crystal, functional, spacing [Å]
BeO(11−20) covered by Al(001), r²SCAN+rVV10, 2.09
CaTiO3(100) covered by Ir(111), r²SCAN+rVV10, 2.05
Ca-terminated CaSnO3(010) covered by Ru(0001), r²SCAN+rVV10, 2.37
Ca-terminated CaZrO3(010) covered by Ir(001), r²SCAN+rVV10, 2.20
Sc2Si2O7(111) covered by Ir(001), r²SCAN+rVV10, 1.61
MgO(110) covered by Hf(0001), r²SCAN+rVV10, 2.28
Cr(110) on HfO2(001) (tetragonal zirconia structure), r²SCAN+rVV10, 1.62
Fe(110) on ZrO2(001) (tetragonal zirconia structure), r²SCAN+rVV10, 1.51
InTaO4(010) covered by Ni(001), r²SCAN+rVV10, 1.97
corundum-type In2O3(01−12) covered by Au(111), r²SCAN+rVV10, 2.27
Cr(110) on La-ended La2SiO5(010) (X1 oxyorthosilicate structure), r²SCAN+rVV10, 1.38
TiAl(101) on Al-ended LiAlO2(101) (γ-LiAlO2 structure), r²SCAN+rVV10, 1.90
HfSiO4(100) covered by TiN(001), r²SCAN+rVV10, 2.09
SrHfO3(001) covered by Ti(0001), r²SCAN+rVV10, 1.16
polar orthorhombic hafnia-type ZrO2(110) covered by W(110), r²SCAN+rVV10, 1.97
corundum-type Al2O3(0001) covered by Ta(110), r²SCAN+rVV10, 2.11
Rh(001) on LaInO3(001) (orthorhombic perovskite structure), r²SCAN+rVV10, 1.48
Ni(001) on SrMoO4(112) (scheelite structure), r²SCAN+rVV10, 1.44
polar orthorhombic hafnia-type ZrO2(110) covered by V(110), r²SCAN+rVV10, 1.21
Ta(110) on NaTaO3(001) (orthorhombic perovskite structure), r²SCAN+rVV10, 1.22
TiAl(101) on HfO2(001) (baddeleyite structure), r²SCAN+rVV10, 1.41
V(110) on AlF3(01−12) (rhombohedral trifluoride structure), r²SCAN+rVV10, 1.42
Ni(001) on ScPO4(100) (zircon structure), r²SCAN+rVV10, 1.73
CaTiO3(100) covered by Mo(110), r²SCAN+rVV10, 1.45
Ta2O5(111) covered by Cr(110), r²SCAN+rVV10, 1.43
TiAl(101) on ZrO2(100) (polar orthorhombic hafnia structure), r²SCAN+rVV10, 1.37
MgO(001) covered by Nb(110), r²SCAN+rVV10, 2.58
Ru(0001) on ZrSiO4(101) (zircon structure), r²SCAN+rVV10, 2.20
Ni(001) on LiTaO3(10−10) (lithium niobate structure), r²SCAN+rVV10, 1.85
Y2Si2O7(110) covered by Pt(001), r²SCAN+rVV10, 2.06
corundum-type Al2O3(01−12) covered by Ir(111), r²SCAN+rVV10, 2.13
Ni(001) on HfO2(100) (polar orthorhombic hafnia structure), r²SCAN+rVV10, 1.53